Computed values

With PET-OMat-S (machine-learned potential), we obtain for rhombohedral InBP2 (space group R3m, No. 160) (remark: without LO-TO splitting) a highest zone-center phonon of 700 cm⁻¹.